Ba2 O4 V1 [No. 139], ε_biax = +2% in the (100) plane by optB86b-vdW+U => net magnetic moment 0.14 μB/atom